First-principles data

The aluminum-tungsten pair (Al_{Hf}–W_{Hf}) in monoclinic HfO₂ (charge -1, spin 1, about C1 symmetry, nucleus: Hf with 7 O at 2.02 to 2.32 Å, 3.35 Å from the atom with the most spin) was studied in r2SCAN on HSE06 geometries (remark: hardly checked against measurements for such a metal; the isotropic part lacks core polarization), where its ¹⁷⁷Hf Fermi contact hyperfine interaction equals 5.83 MHz and its axial part (A∥ − A_iso)/2 of the ¹⁷⁷Hf hyperfine tensor equals -0.17 MHz.
a single Br atom on free-standing monolayer h-BN with a four-atom hole (one N and its three neighbours) whose 6 edge atoms are each terminated by one H (deepest site) was studied in HSE06-D3(BJ) on r2SCAN+rVV10 geometries, where its total spin magnetic moment equals 1 μB and its computed Γ-point band gap (74-atom sheet supercell) equals 1.30 eV.
An O atom (bonded to 3 In; 2.51 Å from the defect) at an O vacancy (charge +2; the missing O was bonded to 3 In and 1 Zn; nearest metals Zn at 2.0 Å, In at 2.4 Å, In at 2.5 Å, In at 2.6 Å and In at 3.3 Å) in a-InZnO (In:Zn = 2:1) was studied in LAK on r2SCAN geometries (remark: such values missed their lab check; a learned potential made the glass; the sign means little, as η is near 1), where its ¹⁷O QCC (C_Q) equals 3.49 MHz.
Within LAK on r2SCAN geometries, an O atom (bonded to 1 In and 2 Ga; 2.99 Å from the defect) at an O vacancy holding one H (charge -1; as H on metal; the missing O was bonded to 1 In and 2 Ga; nearest metals Ga at 1.5 Å, In at 1.6 Å, Ga at 2.3 Å, Ga at 3.3 Å and In at 3.4 Å) in a-InGaO (In:Ga = 1:2) (remark: such values missed their lab check; a learned potential made the glass; metals trap two of the electrons, and in HSE06 such forms are almost never as stable as charge +1) is found to have a ¹⁷O QCC (C_Q) of -4.26 MHz.
gaseous OsCl4 (name: osmium tetrachloride) was studied in G0W0@ωB97X-D3(BJ)//ωB97X-D3(BJ) (remark: not checked against measurements; a ground state's spin is unsure), where its binding energy of occupied level 7 counted down from the HOMO, degenerate levels counted once equals 12.1 eV, its binding energy of occupied level 8 counted down from the HOMO, degenerate levels counted once equals 12.4 eV, its binding energy of occupied level 9 counted down from the HOMO, degenerate levels counted once equals 13.0 eV, its binding energy of occupied level 10 counted down from the HOMO, degenerate levels counted once equals 13.4 eV, its binding energy of occupied level 11 counted down from the HOMO, degenerate levels counted once equals 13.5 eV and its binding energy of occupied level 12 counted down from the HOMO, degenerate levels counted once equals 13.7 eV.
The band of the bend of OH bonded to Si (mixed with the Si-O stretch of OH bonded to Si; motion of the slab's own bonds; 4 modes per cell) at the reacting site before the step O-H* + RuCpEt(CO)2 → O-Ru(C5H5)(CO)2* + C2H6 on (101) surface of α-cristobalite SiO₂ with 4.9 Q³ silanols/nm² (cell area 1.6 nm²) was studied in rev-vdW-DF2 (remark: not checked against measurements), where its absolute IR intensity A per cell (E-field perpendicular to the surface) equals 44 km/mol.
The reaction Ge2H6(g) → GeH3* + GeH3* (dissociative adsorption; GeH3 goes to the Ge atom and GeH3 to the P atom) at the two atoms of one dimer (bare Ge and bare P) on otherwise H-covered Ge(001)-2×1 (2.56 nm² cell) was studied in r2SCAN+rVV10 (remark: not checked against measurements), where its adsorption energy prior to reaction, negative for binding equals -0.35 eV and its reaction energy ΔE, separated reactants → product equals -0.64 eV.
Within r2SCAN, diffusion of the pair of substitutional Al and a vacancy on Si sites along the (131) twin boundary in C54 TiSi2 (in the a<b<c setting) (remark: not checked against measurements) is found to have a segregation energy relative to the same defect in bulk TiSi₂ (negative = favourable) of -1.48 eV.
Bi on Si's site next to interstitial F in diamond cubic Si (Fd-3m) (net spin 0 μB at charge +2 and 1 μB at charge +1) was studied in r2SCAN (remark: one charge is never the lowest (negative U); the pair isn't bound at some charges; this method missed its lab check), where its double donor level (2+/+) above E_v equals 0.47 eV and its double donor level (2+/+) below E_c equals 0.30 eV.
a free-standing (0001) film of 6 cation layers cut from wurtzite (P63mc) GaN (2×2 cell, with 4 × (F⁻ added on the positive face and H⁺ added on the negative face) per 35 Å² cell) was studied in r2SCAN+rVV10 (remark: not checked against measurements; the relaxation didn't fully converge; unsure, as the film's gap is nearly or fully closed in r2SCAN+rVV10; sensitive to the arrangement of H), where its vacuum level offset ΔE_vac (positive polar face minus negative polar face) equals 6.13 eV.
Within rev-vdW-DF2//r2SCAN+rVV10, the ligand transfer O* + SiF4 → O-SiF3* + F*, which hands F to a top In atom (originally bonded to 5 O) on bare bixbyite In2O3(111) (1.78 nm² cell) (remark: not checked against measurements; a higher saddle may lie on the way; the ligand ends on another atom; the saddle covers only a later part of the step; the saddle covers only part of the step) is found to have an activation barrier in the reverse direction of 0.83 eV.
Within HSE06, interstitial H near the interface of pseudomorphic Ge on Si(001) (4.1 Å into the Si from interface 1, bonded to 2 Si at charge +1, bonded to 1 Si at charge -1, Fermi level at the VBM of Ge, against H2 molecules) (remark: one site in one model; its depth differs with its charge; not checked against measurements) is found to have a ΔH_f (q = +1) of 1.82 eV.
Within rev-vdW-DF2 with spin-orbit coupling, a bilayer of H-MoSeTe (Te-Mo-Se from the bottom) on H-MoSeTe (Se-Mo-Te from the bottom) in AbA BcB stacking (stacking sequence read from the bottom up, capital letters denote anions) (remark: not checked against measurements) is found to have a computed band-gap energy of 1.04 eV.
Within r2SCAN with half a core hole, an O atom (of a hydroxyl; neighbours In at 2.14 Å (which has 5 O), In at 2.17 Å (6 O); H at 0.966 Å; 0.97 Å from the defect) at interstitial H (charge +1; as a hydroxyl; nearest metals In at 2.8 Å, Zn at 2.8 Å, In at 2.9 Å, Ga at 3.4 Å and In at 3.7 Å) in non-crystalline In–Ga–Zn oxide with [In]:[Ga]:[Zn] = 10:1:1 (broadening width 1 eV, energies corrected to reproduce the experimental peak in ZnO) (remark: not checked against measurements; a learned potential made the glass; includes a lasting rearrangement of the glass) is found to have an O K-edge XANES peak height (absolute cross section, peak 1 of 4) of 0.92 Mb, a σ_abs at O K-edge peak 2 of 4 of 0.96 Mb, an O K-edge NEXAFS cross section at the 3rd of 4 maxima of 1.08 Mb and a peak absorption cross section σ_peak at the oxygen K edge (4th peak out of 4) of 0.44 Mb.
Within r2SCAN-D4//ωB97X-D3(BJ), the product-side complex on the gas-phase ligand-exchange pathway from GeH₄ + AlI₃ to GeH₃I + AlHI₂ (S = 0) (remark: not checked against measurements) is found to have a H − H(separated reactants) at 298 K of 28.0 kJ/mol.
Within HSE06, N on O's site next to interstitial Cu in α-Al2O3 (R-3c) (charge -1, spin 1/2, about C1 symmetry, nucleus: O with 3 Al at 1.82 to 1.88 Å and 1 Cu at 2.01 Å, 2.53 Å from the atom with the most spin) (remark: this charge is never the stable one) is found to have a ¹⁷O A-tensor eigenvalue of smallest magnitude of -149 MHz, a principal component of A(¹⁷O) with the second-largest magnitude of -149 MHz, a largest-magnitude principal value of the ¹⁷O hyperfine tensor of -205 MHz and a core-polarisation term of the isotropic ¹⁷O HFCC of 13.0 MHz.
a single Co adatom at a close-packed step of Mo(110) was studied in transition-state theory on RPBE with r2SCAN+rVV10's prefactor (remark: the same calculation in r2SCAN+rVV10 missed its lab check on barriers; functionals disagree on its spin), where its terrace diffusion hop rate per path at 25 °C equals 35000 s⁻¹, its terrace diffusion hop rate per path at 100 °C equals 1.3e+06 s⁻¹, its terrace diffusion hop rate per path at 250 °C equals 8.4e+07 s⁻¹ and its terrace diffusion hop rate per path at 400 °C equals 8.3e+08 s⁻¹.
A Zn atom (bonded to 4 O; to 5 O without the defect; 2.29 Å from the defect) at an O vacancy (charge 0; the missing O was bonded to 1 In and 3 Zn; nearest metals In at 1.9 Å, Zn at 2.0 Å, Zn at 2.3 Å, Zn at 2.4 Å and In at 2.9 Å) in amorphous In-Zn oxide (In:Zn = 1:1) was studied in LAK on r2SCAN geometries (remark: such values missed their lab check; a learned potential made the glass; it may ionize in a larger cell), where its ⁶⁷Zn quadrupole coupling constant (C_Q) equals 28.9 MHz.
An O atom (neighbours Zn at 1.89 Å (which has 4 O), Zn at 1.96 Å (5 O), Zn at 2.09 Å (5 O), In at 2.12 Å (4 O); 2.89 Å from the defect) at interstitial H (charge -1; as H on metal; nearest metals In at 1.8 Å, Zn at 2.4 Å, Zn at 2.5 Å, In at 2.8 Å and Zn at 3.0 Å) in non-crystalline In–Ga–Zn oxide with [In]:[Ga]:[Zn] = 2:1:3 was studied in HSE06 ΔSCF on r2SCAN geometries (remark: not checked against measurements; a learned potential made the glass; usually not the lowest form at this charge; without the cell's charged background, about 0.2 eV higher per unit of positive charge), where its O 1s core-level binding energy shift relative to the O average in the defect-free film equals 0.03 eV.
The reaction NH3(g) → NH2* + H* (dissociative adsorption; NH2 goes to the Ga atom and H to the N atom) at two bonded surface atoms (bare Ga and bare N) on Si-substituted bare GaN(10-10) (single Si, nearest same-type top-layer site not bonded to the reaction site) (1.32 nm² surface cell) was studied in HSE06-D3(BJ)//r2SCAN+rVV10 (remark: r2SCAN+rVV10 missed its lab check on barriers; the adsorbed state is at another site), where its activation energy with respect to the adsorbed reactant equals 1.10 eV.
Within DLPNO-CCSD(T)/CBS//B3LYP-D4 plus ωB97M-V/SMD solvation, the Si-N cleavage reaction in silicon nitride wet etching by aqueous OH⁻ (model cluster SiF₃-NHSiH₃) (1 additional explicit water molecule(s), etchant 1 mol/L, associative pathway) (remark: this method missed its lab check; with so few waters the separated reactants lie too high, so the etchant seems too reactive) is found to have a relative Gibbs energy of the pre-reactive complex (25 °C, separated reactants as zero) of -28.2 kJ/mol, a Gibbs free energy of the first transition state (Si-O bond formation and 2 H transfers) relative to the separated reactants at 25 °C of 19.7 kJ/mol, a Gibbs free energy of the intermediate (adduct) relative to the separated reactants at 25 °C of -102.0 kJ/mol, a ΔG_TS2 (Si-N breaking + 2 H transfers, T = 25 °C, relative to the free reactants) of -26.0 kJ/mol and a free energy of the product complex with respect to the isolated reactants at 25 °C of -117.2 kJ/mol.
Ru(EtCp)2 adsorbed on fluorinated rutile TiO2(110), with 5.2 terminal F and 5.2 bridging F per nm² (associative (non-dissociative) adsorption at 0.87 nm⁻²) was studied in r2SCAN+rVV10 (remark: the gap nearly closes, so it's sensitive to the cell and method; the surface is metastable, as it has a lower form), where its E_def(surface) equals 0.33 eV, its adsorbate contribution to the deformation energy equals 0.17 eV, its interaction energy (E_int) of the distorted fragments, adsorbate and surface equals -1.87 eV and its adsorption energy contribution from nonlocal vdW correlation equals -0.64 eV.
Cl on O's site next to N on O's site in monoclinic ZrO2 (P21/c) (charge +3, spin 1/2, on the O site with 3 Zr at a mean 2.09 Å and the O site with 3 Zr at a mean 2.09 Å, about C1 symmetry, nucleus: Zr with 6 O at 2.07 to 2.34 Å and 1 N at 2.26 Å, 2.26 Å from the atom with the most spin) was studied in PBEsol on HSE06 geometries (remark: the isotropic part is numerically unsure by about 3 MHz; the isotropic part lacks core polarization), where its ⁹¹Zr Fermi contact term A_iso equals 4.65 MHz.
Within r2SCAN+rVV10, the band of the O-H stretch of hydrogen-bonded OH bonded to Ga and In (one mode per cell) at the reacting site before the step O-H* + O-MoO2Cl* → (O)2MoO2* + HCl (earlier: MoO2Cl2 binds at O-H and loses Cl as HCl) on amorphous InGaZnO₄ with a surface OH density of 6.9 nm⁻² (cell area 1.2 nm²) (remark: such values missed their lab check in r2SCAN+rVV10; one small patch, and a learned potential made the glass) is found to have a harm. freq. of 3372 cm-1 and a ν̃_harm with H replaced by ²H of 2459 cm-1.
Within ωB97M-V/SMD//B3LYP-D4, the first transition state in the aqueous cleavage of the Si-O bond of Si(OH)2-O in the ring Si(OH)2O(SiH2O)2 (a cluster model of strained SiO2) by H3PO4 with H3O⁺ (3 further explicit waters, etchant at 1 mol/L, its parts already together, associative path; at this point: Si-O forms) is found to have a Wiberg bond order between the central Si and the leaving O of 0.63, an intrinsic atomic orbital partial charge on the central silicon atom of 1.89 e, an IAO partial charge of the leaving oxygen atom of -1.03 e and a Wiberg index of the developing Si···O bond of 0.27.
Within PBEsol ΔSCF on r2SCAN+rVV10 geometries, a surface Ni atom (bonded to 4 Si, and to N of the adsorbate; 0.4 Å above the adsorbate-free surface's top heavy atom) beside intact adsorbed Ta(NMe2)5 on bare NiSi(010), in the setting Pnma, whose b is the shortest axis (coverage 0.44 per nm²) (remark: its lab check passed, but had no case like this; the thin slab distorts; the surface is metastable, as it has a lower form; its calibration, in a metal, may not carry over; at best metastable, as a reacted form is lower) is found to have a binding energy of the Ni 2p3/2 photoemission line (zero at the Fermi level, calibrated using one measured line) of 852.90 eV.
gaseous OsF5 (name: osmium pentafluoride) was studied in G0W0@ωB97X-D3(BJ)//ωB97X-D3(BJ) (remark: not checked against measurements), where its binding energy of occupied level 1 counted down from the HOMO, degenerate levels counted once equals 12.1 eV, its binding energy of occupied level 2 counted down from the HOMO, degenerate levels counted once equals 12.4 eV, its binding energy of occupied level 3 counted down from the HOMO, degenerate levels counted once equals 14.6 eV, its binding energy of occupied level 4 counted down from the HOMO, degenerate levels counted once equals 15.2 eV, its binding energy of occupied level 5 counted down from the HOMO, degenerate levels counted once equals 15.7 eV and its binding energy of occupied level 6 counted down from the HOMO, degenerate levels counted once equals 15.8 eV.
Within B2GP-PLYP-D3(BJ)//ωB97X-D3(BJ), the gas-phase dissociative ionization e⁻ + Cu(acac)(thf) → Cu(acac) + THF⁺ + 2 e⁻ (acac: acetylacetonato, thf: tetrahydrofuran) (remark: not checked against measurements) is found to have a thermochemical threshold E_th(0 K) of 10.27 eV.
Within PW6B95-D3(BJ)//ωB97X-D3(BJ), an intermediate in the gas-phase exchange of ligands between Zr(CH₃)₂F₂ and Al(CH₃)₃ to give Zr(CH₃)₃F and Al(CH₃)₂F (on the singlet surface, new bonds made with the old ones still present) (remark: not checked against measurements) is found to have a H − H(separated reactants) at 298 K of -84.2 kJ/mol.
Interstitial Ru in PbZrO3 (Pbam) was studied in HSE06, where its shortest Ru–O bond length, q = -2 equals 2.12 Å and its shortest Ru–O bond length, q = -4 equals 2.12 Å.
Within PBEsol ΔSCF on HSE06 geometries, an N atom (bonded to 2 Al at 1.90 to 1.91 Å and 2 Ga at 1.95 to 1.97 Å; 3.2 Å from the defect's centre; 4.1 Å into the Al0.25Ga0.75N from the interface at the Ga face (0001) of Al0.25Ga0.75N) at an N vacancy (charge +1; 4.0 Å into the Al0.25Ga0.75N from the interface at the Ga face (0001) of Al0.25Ga0.75N) in a stack of Al₂O₃ film on the Al₀.₂₅Ga₀.₇₅N(0001) substrate (remark: atoms' shifts narrowly missed their lab check; one small model of the interface; the glass has partly ordered) is found to have a N 1s XPS chemical shift relative to the average binding energy inside defect-free Al₀.₂₅Ga₀.₇₅N of 0.22 eV, a N 1s initial-state shift with respect to the average binding energy in the interior of the Al₀.₂₅Ga₀.₇₅N without the defect of 0.18 eV and a screening contribution to the N 1s core-level shift, referenced to the average inside the Al₀.₂₅Ga₀.₇₅N without the defect of 0.04 eV.
B1 MgO in which 2 Mg atoms are replaced by Sc and 2 O atoms by N, in 16 formula units (lowest arrangement found, stress-free, space group Fmmm, pseudocubic axes a ≤ b ≤ c) was studied in PBEsol (remark: not checked against measurements), where its length of lattice vector a equals 4.251 Å, its lattice parameter b equals 4.267 Å, its c equals 4.267 Å, its volume per f.u. equals 19.35 Å³ and its maximum lattice angle deviation from 90° equals 0.2 degrees.